Computed values

AM05 predicts that BaMgPd2Zn (I-4m2) has a calculated energy band gap of 0.00 eV.